compound, system, theory, remark, "reaction energy, E(products) − E(reactants) [eV]"
H-terminated Si(001)-(2×1) under +3.0% in-plane strain, "reaction Sn (second layer) + Si (top layer) → Sn (top layer) + Si (second layer) (direct exchange between the top two layers; the two bonded atoms swap places directly, with no adatom or vacancy to help), 2.51 nm² cell", RPBE//r2SCAN+rVV10, not checked against measurements, 0.11